compound & space group & system & theory & remark & result \\
\hline
AlGa$_2$PSb$_2$ & Imm2, no. 44 & - & PET-OMat-S (machine-learned potential) & - & shear modulus (Hill average) 33.28 GPa; Young's modulus (Hill average) 82.82 GPa; Poisson's ratio (Hill average) 0.244; Vickers hardness (empirical estimate) 5.025 GPa; longitudinal speed of sound in a polycrystal 4.629 km/s; transverse speed of sound in a polycrystal 2.692 km/s \\
Mg$_2$LaAs$_2$ & C2/m, no. 12 & - & GGA-PBEsol & - & density of states within about 0.4 eV of the Fermi level 0.359 states/eV per atom \\
GaAl6BN8 & P-4m2 & +2% biaxial strain in the (001) plane, other dimensions held & PET-OMat-S (machine-learned potential) & - & energy relative to the unstrained cell 11.05 meV/atom; mean in-plane stress, positive in tension 8.376 GPa \\
Hg$_3$CdSSe$_2$Te & Cm, no. 8 & - & LAK & doubtful: it includes the strain energy of another functional's geometry & energy of mixing from Cd4SSe2Te and Hg4SSe2Te in the I-42m structure 2.849 meV/atom \\
InCa$_3$O & Pm$\bar{3}$m, no. 221 & - & GGA-PBEsol & - & density of states within about 0.2 eV of the Fermi level 0.701 states/eV per atom \\
Nb$_2$HfSi$_2$C$_5$ & R3m, no. 160 & - & r²SCAN & - & lattice constant a 3.289 Å; lattice constant c 41.69 Å; density 6.128 g/cm³; mean distance to the nearest neighbour 1.976 Å \\
Al$_3$As$_2$Sb & P3m1, no. 156 & +2% equibiaxial strain in (0001), other strain components zero & GGA-PBEsol & - & energy relative to the unstrained cell 9.140 meV/atom; mean in-plane stress, positive in tension 2.855 GPa \\
Ni$_2$B & I4/mcm, no. 140 & pressure: 3 GPa & PET-MAD-S 1.6 (machine-learned potential) & - & lowest optical phonon at the zone centre (negative if imaginary) 135.0 cm⁻¹ \\
Cd$_4$HgSeTe$_4$ & R3m, no. 160 & -0.75% isotropic strain within the (0001) plane & GGA-PBEsol & - & energy relative to the unstrained cell 0.871 meV/atom; mean in-plane stress, positive in tension -0.567 GPa \\
AlZn$_2$Pt & P4/mmm, no. 123 & - & MACE-MPA-0 (machine-learned potential) & - & bulk modulus 136 GPa \\
YSF & P$\bar{6}$m2, no. 187 & with the lattice vectors of YSeF & LAK & - & calculated band gap 2.52 eV \\
CuAu$_2$ & I4/mcm, no. 140 & - & GGA-PBEsol & - & volume 15.4 Å³ per atom \\
Zn$_3$BeTe$_4$ & I$\bar{4}$2m, no. 121 & +1% isotropic strain within the (001) plane & GGA-PBEsol & without LO-TO splitting & highest zone-center phonon frequency 436 cm⁻¹ \\
AgInCl4 & I-4 & at 3 GPa & r²SCAN & - & calculated band gap 2.74 eV \\
AsS$_2$ & C2/m, no. 12 & - & rVV10 & without LO-TO splitting & highest zone-center phonon frequency 440 cm⁻¹ \\
SnMgPb$_2$Te$_4$ & R3m, no. 160 & -2% isotropic strain within the (11$\bar{2}$0) plane & GGA-PBEsol & - & lowest optical phonon at the zone centre (negative if imaginary) 43.97 cm⁻¹ \\
Zn$_2$GeSiN$_4$ & I$\bar{4}$, no. 82 & -3% equibiaxial strain in (001), other strain components zero & r²SCAN & - & energy relative to the unstrained cell 29.59 meV/atom; mean in-plane stress, positive in tension -15.35 GPa \\
NiSi$_2$ & Fm$\bar{3}$m, no. 225 & - & GFN1-xTB (tight binding) & - & lowest optical phonon at the zone centre (negative if imaginary) 175.7 cm⁻¹ \\
NiSiO3 & R-3 & -1.5% uniaxial strain along [0001] & PBEsol+U+SOC & - & largest spin moment on one atom 1.753 μB; largest orbital moment on one atom, in size 0.172 μB \\
Ga$_3$InN$_4$ & P3m1, no. 156 & - & r²SCAN & without LO-TO splitting & highest zone-center phonon frequency 726 cm⁻¹ \\
Ag$_2$RuSc$_3$ & P4/mmm, no. 123 & - & r2SCAN+rVV10 & - & volume 18.4 Å³ per atom \\
Zn$_2$HgCd$_3$Te$_6$ & Cm, no. 8 & - & r²SCAN & - & formation energy -0.49 eV per atom \\
Sb4S3SeTe2 & R3m & - & r2SCAN+D3(BJ)-ATM & doubtful: the gap is so narrow that the bands may be inverted & hole mass (harmonic mean over directions) 0.300 m_e \\
PdPt$_3$ & I4/mmm, no. 139 & -1.5% isotropic strain within the (001) plane & r2SCAN+SOC & - & density of states within about 0.2 eV of the Fermi level 1.580 states/eV per atom; mean Fermi velocity 3.029 10⁵ m/s; energy relative to the unstrained cell 4.981 meV/atom; mean in-plane stress, positive in tension -3.749 GPa \\